First-principles data

rev-vdW-DF2//r2SCAN+rVV10 predicts that the etch step (*O)3SiF + H2O(g) → (*O)2SiF(OH) + *OH (H2O breaking the Si-O back bond; biaxially strained by +4%) on α-cristobalite SiO2(101) with 4.9 single silanols per nm² (1.76 nm² cell) (remark: r2SCAN+rVV10 missed its lab check on barriers; a higher saddle may lie on the way; the reference surface relaxed to a lower form) has a forward barrier from the adsorbed state of 1.45 eV, a TS energy relative to isolated reactants of 0.82 eV and a reverse barrier of 0.67 eV.